gaseous AlH(NEtMe), name: (ethylmethylamido)hydridoaluminium by binary-encounter-Bethe (BEB) theory on G0W0 levels//ωB97X-D3(BJ) (remark: not checked against measurements) -> rate coefficient for ionization by electron impact (Maxwell–Boltzmann distribution, k_BT_e = 2 eV) 8.2e-16 m³/s, rate coefficient for ionization by electron impact (Maxwell–Boltzmann distribution, k_BT_e = 3 eV) 5e-15 m³/s, rate coefficient for ionization by electron impact (Maxwell–Boltzmann distribution, k_BT_e = 5 eV) 2.6e-14 m³/s, rate coefficient for ionization by electron impact (Maxwell–Boltzmann distribution, k_BT_e = 10 eV) 1.2e-13 m³/s
gaseous SiHF, name: fluorosilylene by binary-encounter-Bethe (BEB) theory on G0W0 levels//ωB97X-D3(BJ) (remark: not checked against measurements) -> rate coefficient for ionization by electron impact (Maxwell–Boltzmann distribution, k_BT_e = 2 eV) 1.8e-16 m³/s, rate coefficient for ionization by electron impact (Maxwell–Boltzmann distribution, k_BT_e = 3 eV) 1.3e-15 m³/s, rate coefficient for ionization by electron impact (Maxwell–Boltzmann distribution, k_BT_e = 5 eV) 7.4e-15 m³/s, rate coefficient for ionization by electron impact (Maxwell–Boltzmann distribution, k_BT_e = 10 eV) 3.5e-14 m³/s
gaseous Fe(NO), name: nitrosyliron by binary-encounter-Bethe (BEB) theory on G0W0 levels//ωB97X-D3(BJ) (remark: not checked against measurements; a ground state's spin is unsure; spin-contaminated) -> rate coefficient for ionization by electron impact (Maxwell–Boltzmann distribution, k_BT_e = 2 eV) 6.2e-16 m³/s, rate coefficient for ionization by electron impact (Maxwell–Boltzmann distribution, k_BT_e = 3 eV) 3.2e-15 m³/s, rate coefficient for ionization by electron impact (Maxwell–Boltzmann distribution, k_BT_e = 5 eV) 1.4e-14 m³/s, rate coefficient for ionization by electron impact (Maxwell–Boltzmann distribution, k_BT_e = 10 eV) 5.8e-14 m³/s
gaseous Ta(SH)5, name: pentakis(sulfanyl)tantalum by binary-encounter-Bethe (BEB) theory on G0W0 levels//ωB97X-D3(BJ) (remark: not checked against measurements) -> rate coefficient for ionization by electron impact (Maxwell–Boltzmann distribution, k_BT_e = 2 eV) 1e-15 m³/s, rate coefficient for ionization by electron impact (Maxwell–Boltzmann distribution, k_BT_e = 3 eV) 8e-15 m³/s, rate coefficient for ionization by electron impact (Maxwell–Boltzmann distribution, k_BT_e = 5 eV) 4.7e-14 m³/s, rate coefficient for ionization by electron impact (Maxwell–Boltzmann distribution, k_BT_e = 10 eV) 2.2e-13 m³/s
gaseous Si5H12, name: neopentasilane by binary-encounter-Bethe (BEB) theory on G0W0 levels//ωB97X-D3(BJ) (remark: not checked against measurements) -> rate coefficient for ionization by electron impact (Maxwell–Boltzmann distribution, k_BT_e = 2 eV) 7.1e-16 m³/s, rate coefficient for ionization by electron impact (Maxwell–Boltzmann distribution, k_BT_e = 3 eV) 6e-15 m³/s, rate coefficient for ionization by electron impact (Maxwell–Boltzmann distribution, k_BT_e = 5 eV) 3.8e-14 m³/s, rate coefficient for ionization by electron impact (Maxwell–Boltzmann distribution, k_BT_e = 10 eV) 1.9e-13 m³/s
gaseous InH2(OSiMe3), name: dihydrido(trimethylsiloxo)indium by binary-encounter-Bethe (BEB) theory on G0W0 levels//ωB97X-D3(BJ) (remark: not checked against measurements) -> rate coefficient for ionization by electron impact (Maxwell–Boltzmann distribution, k_BT_e = 2 eV) 4.2e-16 m³/s, rate coefficient for ionization by electron impact (Maxwell–Boltzmann distribution, k_BT_e = 3 eV) 3.7e-15 m³/s, rate coefficient for ionization by electron impact (Maxwell–Boltzmann distribution, k_BT_e = 5 eV) 2.6e-14 m³/s, rate coefficient for ionization by electron impact (Maxwell–Boltzmann distribution, k_BT_e = 10 eV) 1.4e-13 m³/s
gaseous NiHF, name: fluorohydridonickel by binary-encounter-Bethe (BEB) theory on G0W0 levels//ωB97X-D3(BJ) (remark: not checked against measurements) -> rate coefficient for ionization by electron impact (Maxwell–Boltzmann distribution, k_BT_e = 2 eV) 5.3e-17 m³/s, rate coefficient for ionization by electron impact (Maxwell–Boltzmann distribution, k_BT_e = 3 eV) 5.8e-16 m³/s, rate coefficient for ionization by electron impact (Maxwell–Boltzmann distribution, k_BT_e = 5 eV) 4.7e-15 m³/s, rate coefficient for ionization by electron impact (Maxwell–Boltzmann distribution, k_BT_e = 10 eV) 2.8e-14 m³/s
gaseous RhMe(CO)2, name: dicarbonyl(methyl)rhodium by binary-encounter-Bethe (BEB) theory on G0W0 levels//ωB97X-D3(BJ) (remark: not checked against measurements) -> rate coefficient for ionization by electron impact (Maxwell–Boltzmann distribution, k_BT_e = 2 eV) 6.5e-16 m³/s, rate coefficient for ionization by electron impact (Maxwell–Boltzmann distribution, k_BT_e = 3 eV) 4.3e-15 m³/s, rate coefficient for ionization by electron impact (Maxwell–Boltzmann distribution, k_BT_e = 5 eV) 2.4e-14 m³/s, rate coefficient for ionization by electron impact (Maxwell–Boltzmann distribution, k_BT_e = 10 eV) 1.1e-13 m³/s
gaseous Hf(OiPr)2, name: diisopropoxohafnium by binary-encounter-Bethe (BEB) theory on G0W0 levels//ωB97X-D3(BJ) (remark: not checked against measurements) -> rate coefficient for ionization by electron impact (Maxwell–Boltzmann distribution, k_BT_e = 2 eV) 2.4e-15 m³/s, rate coefficient for ionization by electron impact (Maxwell–Boltzmann distribution, k_BT_e = 3 eV) 1.1e-14 m³/s, rate coefficient for ionization by electron impact (Maxwell–Boltzmann distribution, k_BT_e = 5 eV) 5e-14 m³/s, rate coefficient for ionization by electron impact (Maxwell–Boltzmann distribution, k_BT_e = 10 eV) 2.1e-13 m³/s
gaseous SeMe(NEt2), name: (diethylamido)(methyl)selenium by binary-encounter-Bethe (BEB) theory on Hartree-Fock orbitals with an ωB97M-V threshold (remark: not checked against measurements) -> rate coefficient for ionization by electron impact (Maxwell–Boltzmann distribution, k_BT_e = 2 eV) 7.6e-16 m³/s, rate coefficient for ionization by electron impact (Maxwell–Boltzmann distribution, k_BT_e = 3 eV) 5e-15 m³/s, rate coefficient for ionization by electron impact (Maxwell–Boltzmann distribution, k_BT_e = 5 eV) 2.9e-14 m³/s, rate coefficient for ionization by electron impact (Maxwell–Boltzmann distribution, k_BT_e = 10 eV) 1.4e-13 m³/s
gaseous ZrF2(OH)2, name: difluorodihydroxozirconium by binary-encounter-Bethe (BEB) theory on G0W0 levels//ωB97X-D3(BJ) (remark: not checked against measurements) -> rate coefficient for ionization by electron impact (Maxwell–Boltzmann distribution, k_BT_e = 2 eV) 7.9e-17 m³/s, rate coefficient for ionization by electron impact (Maxwell–Boltzmann distribution, k_BT_e = 3 eV) 9.7e-16 m³/s, rate coefficient for ionization by electron impact (Maxwell–Boltzmann distribution, k_BT_e = 5 eV) 8.5e-15 m³/s, rate coefficient for ionization by electron impact (Maxwell–Boltzmann distribution, k_BT_e = 10 eV) 5.4e-14 m³/s
gaseous SiMe2(OtBu), name: (tert-butoxo)dimethylsilicon by binary-encounter-Bethe (BEB) theory on G0W0 levels//ωB97X-D3(BJ) (remark: not checked against measurements) -> rate coefficient for ionization by electron impact (Maxwell–Boltzmann distribution, k_BT_e = 2 eV) 7.2e-16 m³/s, rate coefficient for ionization by electron impact (Maxwell–Boltzmann distribution, k_BT_e = 3 eV) 5e-15 m³/s, rate coefficient for ionization by electron impact (Maxwell–Boltzmann distribution, k_BT_e = 5 eV) 3.1e-14 m³/s, rate coefficient for ionization by electron impact (Maxwell–Boltzmann distribution, k_BT_e = 10 eV) 1.6e-13 m³/s
gaseous SbH2(NEt2), name: (diethylamido)dihydridoantimony by binary-encounter-Bethe (BEB) theory on G0W0 levels//ωB97X-D3(BJ) (remark: not checked against measurements) -> rate coefficient for ionization by electron impact (Maxwell–Boltzmann distribution, k_BT_e = 2 eV) 7.2e-16 m³/s, rate coefficient for ionization by electron impact (Maxwell–Boltzmann distribution, k_BT_e = 3 eV) 5.1e-15 m³/s, rate coefficient for ionization by electron impact (Maxwell–Boltzmann distribution, k_BT_e = 5 eV) 3.1e-14 m³/s, rate coefficient for ionization by electron impact (Maxwell–Boltzmann distribution, k_BT_e = 10 eV) 1.5e-13 m³/s
gaseous Ni(dmae)2, name: bis(2-dimethylaminoethoxo)nickel by binary-encounter-Bethe (BEB) theory on G0W0 levels//ωB97X-D3(BJ) (remark: not checked against measurements) -> rate coefficient for ionization by electron impact (Maxwell–Boltzmann distribution, k_BT_e = 2 eV) 1.3e-15 m³/s, rate coefficient for ionization by electron impact (Maxwell–Boltzmann distribution, k_BT_e = 3 eV) 8.5e-15 m³/s, rate coefficient for ionization by electron impact (Maxwell–Boltzmann distribution, k_BT_e = 5 eV) 4.9e-14 m³/s, rate coefficient for ionization by electron impact (Maxwell–Boltzmann distribution, k_BT_e = 10 eV) 2.5e-13 m³/s
gaseous SiMeF3, name: trifluoro(methyl)silane by binary-encounter-Bethe (BEB) theory on G0W0 levels//ωB97X-D3(BJ) (remark: not checked against measurements) -> rate coefficient for ionization by electron impact (Maxwell–Boltzmann distribution, k_BT_e = 2 eV) 2.6e-17 m³/s, rate coefficient for ionization by electron impact (Maxwell–Boltzmann distribution, k_BT_e = 3 eV) 4.3e-16 m³/s, rate coefficient for ionization by electron impact (Maxwell–Boltzmann distribution, k_BT_e = 5 eV) 4.8e-15 m³/s, rate coefficient for ionization by electron impact (Maxwell–Boltzmann distribution, k_BT_e = 10 eV) 3.8e-14 m³/s
gaseous InBr3(CO), name: tribromo(carbonyl)indium by binary-encounter-Bethe (BEB) theory on G0W0 levels//ωB97X-D3(BJ) (remark: not checked against measurements) -> rate coefficient for ionization by electron impact (Maxwell–Boltzmann distribution, k_BT_e = 2 eV) 5.7e-16 m³/s, rate coefficient for ionization by electron impact (Maxwell–Boltzmann distribution, k_BT_e = 3 eV) 4.8e-15 m³/s, rate coefficient for ionization by electron impact (Maxwell–Boltzmann distribution, k_BT_e = 5 eV) 3e-14 m³/s, rate coefficient for ionization by electron impact (Maxwell–Boltzmann distribution, k_BT_e = 10 eV) 1.5e-13 m³/s
gaseous Sb(vinyl), name: vinylantimony by binary-encounter-Bethe (BEB) theory on G0W0 levels//ωB97X-D3(BJ) (remark: not checked against measurements) -> rate coefficient for ionization by electron impact (Maxwell–Boltzmann distribution, k_BT_e = 2 eV) 8.2e-16 m³/s, rate coefficient for ionization by electron impact (Maxwell–Boltzmann distribution, k_BT_e = 3 eV) 4.8e-15 m³/s, rate coefficient for ionization by electron impact (Maxwell–Boltzmann distribution, k_BT_e = 5 eV) 2.3e-14 m³/s, rate coefficient for ionization by electron impact (Maxwell–Boltzmann distribution, k_BT_e = 10 eV) 9.5e-14 m³/s
gaseous WH2F3, name: trifluorodihydridotungsten by binary-encounter-Bethe (BEB) theory on G0W0 levels//ωB97X-D3(BJ) (remark: not checked against measurements) -> rate coefficient for ionization by electron impact (Maxwell–Boltzmann distribution, k_BT_e = 2 eV) 1.3e-16 m³/s, rate coefficient for ionization by electron impact (Maxwell–Boltzmann distribution, k_BT_e = 3 eV) 1.1e-15 m³/s, rate coefficient for ionization by electron impact (Maxwell–Boltzmann distribution, k_BT_e = 5 eV) 8.1e-15 m³/s, rate coefficient for ionization by electron impact (Maxwell–Boltzmann distribution, k_BT_e = 10 eV) 4.9e-14 m³/s
gaseous SbCl3(NMe3), name: trichloro(trimethylamine)antimony by binary-encounter-Bethe (BEB) theory on G0W0 levels//ωB97X-D3(BJ) (remark: not checked against measurements) -> rate coefficient for ionization by electron impact (Maxwell–Boltzmann distribution, k_BT_e = 2 eV) 6.6e-16 m³/s, rate coefficient for ionization by electron impact (Maxwell–Boltzmann distribution, k_BT_e = 3 eV) 5.6e-15 m³/s, rate coefficient for ionization by electron impact (Maxwell–Boltzmann distribution, k_BT_e = 5 eV) 3.7e-14 m³/s, rate coefficient for ionization by electron impact (Maxwell–Boltzmann distribution, k_BT_e = 10 eV) 1.9e-13 m³/s
gaseous AlF3(PMe3), name: trifluoro(trimethylphosphine)aluminium by binary-encounter-Bethe (BEB) theory on G0W0 levels//ωB97X-D3(BJ) (remark: not checked against measurements) -> rate coefficient for ionization by electron impact (Maxwell–Boltzmann distribution, k_BT_e = 2 eV) 1.4e-16 m³/s, rate coefficient for ionization by electron impact (Maxwell–Boltzmann distribution, k_BT_e = 3 eV) 1.7e-15 m³/s, rate coefficient for ionization by electron impact (Maxwell–Boltzmann distribution, k_BT_e = 5 eV) 1.5e-14 m³/s, rate coefficient for ionization by electron impact (Maxwell–Boltzmann distribution, k_BT_e = 10 eV) 9.8e-14 m³/s
gaseous IrMeF3, name: trifluoro(methyl)iridium by binary-encounter-Bethe (BEB) theory on G0W0 levels//ωB97X-D3(BJ) (remark: not checked against measurements; a ground state's spin is unsure) -> rate coefficient for ionization by electron impact (Maxwell–Boltzmann distribution, k_BT_e = 2 eV) 1e-16 m³/s, rate coefficient for ionization by electron impact (Maxwell–Boltzmann distribution, k_BT_e = 3 eV) 1.1e-15 m³/s, rate coefficient for ionization by electron impact (Maxwell–Boltzmann distribution, k_BT_e = 5 eV) 9.8e-15 m³/s, rate coefficient for ionization by electron impact (Maxwell–Boltzmann distribution, k_BT_e = 10 eV) 6.3e-14 m³/s
gaseous n-C3F7OCH3, name: heptafluoropropyl methyl ether by binary-encounter-Bethe (BEB) theory on G0W0 levels//ωB97X-D3(BJ) (remark: not checked against measurements) -> rate coefficient for ionization by electron impact (Maxwell–Boltzmann distribution, k_BT_e = 2 eV) 4.8e-17 m³/s, rate coefficient for ionization by electron impact (Maxwell–Boltzmann distribution, k_BT_e = 3 eV) 7.4e-16 m³/s, rate coefficient for ionization by electron impact (Maxwell–Boltzmann distribution, k_BT_e = 5 eV) 8.3e-15 m³/s, rate coefficient for ionization by electron impact (Maxwell–Boltzmann distribution, k_BT_e = 10 eV) 6.7e-14 m³/s
gaseous HfMe(NMe2)2, name: bis(dimethylamido)(methyl)hafnium by binary-encounter-Bethe (BEB) theory on G0W0 levels//ωB97X-D3(BJ) (remark: not checked against measurements) -> rate coefficient for ionization by electron impact (Maxwell–Boltzmann distribution, k_BT_e = 2 eV) 2.3e-15 m³/s, rate coefficient for ionization by electron impact (Maxwell–Boltzmann distribution, k_BT_e = 3 eV) 1.1e-14 m³/s, rate coefficient for ionization by electron impact (Maxwell–Boltzmann distribution, k_BT_e = 5 eV) 5.1e-14 m³/s, rate coefficient for ionization by electron impact (Maxwell–Boltzmann distribution, k_BT_e = 10 eV) 2.1e-13 m³/s
gaseous SiF2(OEt), name: ethoxodifluorosilicon by binary-encounter-Bethe (BEB) theory on G0W0 levels//ωB97X-D3(BJ) (remark: not checked against measurements) -> rate coefficient for ionization by electron impact (Maxwell–Boltzmann distribution, k_BT_e = 2 eV) 1.4e-16 m³/s, rate coefficient for ionization by electron impact (Maxwell–Boltzmann distribution, k_BT_e = 3 eV) 1.3e-15 m³/s, rate coefficient for ionization by electron impact (Maxwell–Boltzmann distribution, k_BT_e = 5 eV) 1e-14 m³/s, rate coefficient for ionization by electron impact (Maxwell–Boltzmann distribution, k_BT_e = 10 eV) 6.5e-14 m³/s